Computed values

Formula; Case; Functional; Remark; Result
Ge(OH)3-GeH3 + ClO⁻ reaction (aqueous Ge-Ge oxidation, cluster model of Ge); +3 explicit H₂O, c(etchant) = 1 mol/L, stepwise oxidation, alternative to the most favorable path found; r²SCAN-D4/SMD//B3LYP-D4; "this method missed its lab check; only the oxidant's O transfer was searched, and its Cl transfer may be much faster; ωB97M-V's barriers for Ge and SiGe are far above those from measured etch rates"; overall free-energy barrier ΔG‡ (25 °C, largest climb from the reactants or any earlier minimum) 38.8 kJ/mol
Si–Si bond breaking by F⁻ attack on Si(SiH3)F2-SiH3 in water (cluster model for Si); no further explicit solvent waters, etchant at 1 M, associative pathway; ωB97M-V/SMD//B3LYP-D4; "this method missed its lab check; rough, as its top isn't a saddle; with so few waters the barrier may be far off"; "overall free-energy barrier ΔG‡ (25 °C, largest climb from the reactants or any earlier minimum) 65.9 kJ/mol; base-10 logarithm of the per-bond Eyring rate in s⁻¹ at 25 °C and an etchant concentration of 1 mol L⁻¹ 1.2"